{"compound": "zincite (ZnO)", "system": "S_O-Cu_Zn complex, charge +2, C1 symmetry, local vibrational mode: the 3rd highest of 3 found about its light atoms, mostly of atoms other than the defect's S, in a phonon gap", "method": "r2SCAN", "normalized kinetic energy distribution (KED) weight in the mode for a neighboring O atom 1.66 Å away from the defect's S": 0.60, "normalised kinetic energy distribution (KED) weight of the Zn atom contributing more to the mode out of 2 nearby": 0.10, "KE(defect S)/KE(mode)": 0.09, "squared amplitude of the normalized mass-weighted eigenvector on a nearby Zn atom (smaller value of 2 such atoms)": 0.07, "fraction of the mode's kinetic energy on a Cu atom 2.16 Å from the defect's S atom": 0.04}
{"compound": "amorphous HfO2 on amorphous SiO2", "system": "Si atom (bonded to 1 H at 1.45 Å and 3 O at 1.63 to 1.64 Å; bonded to the added H; 0.6 Å into the amorphous SiO2 from the interface) at interstitial H (charge -1; 1.5 Å into the amorphous SiO2 from the interface) in a stack", "method": "PBEsol ΔSCF on HSE06 geometries", "remark": "atoms' shifts narrowly missed their lab check; one small model of the interface; the frozen core made Si's shifts 12% too large in test molecules", "Si 2p chemical shift relative to the same atom in the absence of the defect [eV]": -1.19, "initial-state component of the Si 2p CLS vs. the same atom in the defect-free cell [eV]": -1.09, "final-state (screening) contribution to the Si 2p binding energy shift relative to the same atom in the defect-free structure [eV]": -0.10}
{"compound": "c-BN", "system": "Sc_B defect", "method": "r2SCAN with HSE06 band edges", "q_max (stable charge states) [e]": 1, "lowest value of q among the stable charge states [e]": 0.00}
{"compound": "second transition state in the aqueous cleavage of the Si-O bond of Si(OSiH3)3-OSiH3 (a cluster model of SiO2) by HF with H3PO4", "system": "3 further explicit waters, etchant at 1 mol/L, its parts already together, associative path; at this point: H transfer", "method": "ωB97M-V/SMD//B3LYP-D4", "Si–O(leaving group) Wiberg bond index": 0.45, "q_IAO(central Si) [e]": 1.90, "IAO charge on the leaving O [e]": -0.91}
{"compound": "glassy Ga2O3", "system": "Ga atom (with a share of the trapped electrons; neighbours O at 1.87, 1.89 and 1.92 Å; nearest metal Ga at 2.46 Å; 1.53 Å from the defect) at an O vacancy (charge 0; the missing O was bonded to 3 Ga; nearest metals Ga at 1.4 Å, Ga at 1.5 Å, Ga at 2.8 Å, Ga at 3.2 Å and Ga at 3.3 Å)", "method": "HSE06 on r2SCAN geometries", "remark": "such values missed their lab check; a learned potential made the glass", "⁷¹Ga NMR quadrupolar coupling parameter C_Q [MHz]": 16.0, "asymmetry η_Q of the quadrupole coupling tensor": 0.72}
{"compound": "α-cristobalite SiO2(101) with 4.9 single silanols per nm²", "system": "band of the Mo-Cl stretch of Cl bonded to Mo (one mode per cell) at the reacting site after the step O-MoCl4* + BEt3 → O-MoEtCl3* + BEt2Cl (earlier: MoCl5 binds at O-H and loses Cl as HCl), 1.6 nm² cell", "method": "PBEsol", "remark": "the product may have lower forms", "bond length averaged over the stretching bonds [Å]": 2.287}
{"compound": "amorphous In-Ga-Zn oxide (In:Ga:Zn = 1:4:1)", "system": "Ga atom (neighbours O at 1.81, 1.84, 1.88 and 1.98 Å; nearest metal Zn at 2.82 Å; 2.61 Å from the defect) at interstitial H (charge +1; as a hydroxyl; nearest metals Ga at 2.5 Å, Ga at 2.6 Å, Ga at 2.6 Å, Ga at 3.1 Å and Ga at 3.2 Å)", "method": "r2SCAN", "remark": "not checked against measurements; a learned potential made the glass; without the cell's charged background, about 0.2 eV higher per unit of positive charge; with the core hole its sign may differ", "Ga 1s BE shift (initial state only) vs. mean Ga BE of the defect-free film [eV]": 0.55, "Ga 1s binding energy shift in the initial-state approximation, relative to the same atom without the defect [eV]": 0.56}
{"compound": "InAlP2", "space_group": "P-4m2", "system": "B_i defect", "method": "DD-RSH-CAM", "remark": "a lower state may be missing; a charge may not be stable; this method missed its lab check on levels", "FWHM at 300 K of the luminescence from hole capture by a centre of charge 0 [eV]": 0.33}
{"compound": "a-In–Ga–Zn–O with cation ratio In:Ga:Zn = 3:2:1", "system": "O atom (bonded to 2 In and 1 Ga; 3.13 Å from the defect) at an O vacancy (charge 0; the missing O was bonded to 2 In and 2 Ga; nearest metals Ga at 1.7 Å, Ga at 1.8 Å, In at 2.0 Å, In at 2.4 Å and In at 3.5 Å)", "method": "LAK on r2SCAN geometries", "remark": "such values missed their lab check; a learned potential made the glass; includes a lasting rearrangement of the glass", "¹⁷O quadrupole coupling C_Q (eQV_zz/h) [MHz]": 5.34}
{"compound": "Mo2C", "space_group": "Pbcn", "system": "platinum diffusion via vacancies, substituting for Mo, with an Mo vacancy partner, cell setting a < c < b, rich conditions bounded by the elemental phases or by spontaneous vacancy formation, other compounds neglected", "method": "optB86b-vdW on r2SCAN geometries", "remark": "the same calculation in r2SCAN missed its lab check; diffusion in real samples may be far faster", "activation energy for diffusion including vacancy formation in the molybdenum-rich limit [eV]": 5.07, "activation energy for diffusion including vacancy formation in the carbon-rich limit [eV]": 4.79}
{"compound": "W2N", "space_group": "I41/amd", "system": "isolated [110] nanowire with a diameter of 0.55 nm, made, 12-atom W8N4 repeat unit, axial transport at 300 K", "method": "PBEsol + non-self-consistent spin-orbit coupling on rescaled r2SCAN geometries", "remark": "not checked against measurements; partly reconstructed from the ideal cut; functionals differ widely on its moments; its moments gain little, and may vanish with more k-points; run without spin, though it may be magnetic", "conductance in the ballistic limit [G₀]": 0.916, "ballistic electrical conductance divided by cross-section area [×10¹⁵ S/m²]": 0.300, "Sharvin conductance per unit area relative to the bulk value": 0.340, "conductivity relative to bulk at the same constant relaxation time": 0.0849}
{"compound": "reaction RhCl3* + H* → RhCl2* + HCl* on Si-terminated MnP-type RhSi(011) (axes b < a < c) precovered with 15.2 H per nm²", "system": "surface cell area 1.58 nm²", "method": "harmonic transition-state theory on r2SCAN+rVV10//rev-vdW-DF2", "remark": "the same calculation in rev-vdW-DF2 missed its lab check on clean surfaces' barriers; an adsorbed state may be short-lived; the barrier may be too low, as DFT didn't follow the whole path; a lower path may have been missed; may be too fast, as any rise to the separated fragments isn't counted", "log10 of the forward reaction rate per site in s⁻¹ at unit coverages and 200 °C": -0.6, "log10 of the forward reaction rate per site in s⁻¹ at unit coverages and 300 °C": 2.0, "log10 of the forward reaction rate per site in s⁻¹ at unit coverages and 400 °C": 3.8}